With HSE06, we obtain for RbSnO(AsO4) (Pna21) a calculated minimum vertical gap between the valence and conduction bands of 4.21 eV and a calculated band-gap energy (incl. SOC) of 4.21 eV.

With r2SCAN+rVV10, we obtain for intermetallic YAgSn (P6<sub>3</sub>mc, #186) a ρ<sub>calc</sub> of 7.45 g cm⁻³, an energy above the convex hull of competing phases of -79 meV/atom, a crystal binding energy relative to isolated atoms of 4.35 eV atom⁻¹ and a DOS at the Fermi level of 0.13 per eV per atom.

With r2SCAN, we obtain for intermetallic AgZn<sub>2</sub>Al<sub>2</sub> (R-3m, #166) a formation enthalpy of 0.00 eV atom⁻¹.

With r2SCAN, we obtain for CGeTi<sub>2</sub> MAX phase a formation enthalpy of -0.89 eV atom⁻¹.

With HSE06, we obtain for the magnesium iron gallium oxide MgFeGaO<sub>4</sub> (Imma, #74) a largest site-resolved magnetic moment of 4.07 μ_B and a net magnetization of 0.79 T.

With r2SCAN+U, we obtain for alpha-zinc molybdate a surface oxygen vacancy formation energy of 4.48 eV.

Calculations on MoSi2-type Ti<sub>2</sub>Zn with r2SCAN+rVV10 yield an average volume per atom of 15.9 Å^3/atom.

With r2SCAN, we obtain for the (001) surface plane of calcium zinc aluminum oxide Ca<sub>3</sub>ZnAl<sub>4</sub>O<sub>10</sub> (Pca2<sub>1</sub>, #29) a surface energy σ of 1.44 J m-2.

Calculations on the aluminum tin oxide Al<sub>2</sub>SnO<sub>5</sub> (Cmcm, #63) with HSE06 yield a calculated minimum vertical gap between the valence and conduction bands of 5.26 eV and a calculated band-gap energy (incl. SOC) of 5.13 eV.

Calculations on ErNaP<sub>2</sub>S<sub>6</sub> (P-31c, #163) with r2SCAN+rVV10 yield an average volume per atom of 22.9 Å^3/atom.

With r2SCAN, we obtain for the (2-10) surface plane of manganese hafnium oxide MnHf<sub>15</sub>O<sub>32</sub> (P1, #1) (remark: may be polar) a surface energy σ of 1.52 J m-2.

With HSE06, we obtain for the lanthanum yttrium oxide LaY<sub>7</sub>O<sub>12</sub> (C2/c, #15) a total magnetic moment per atom of 0.00 Bohr magnetons per atom.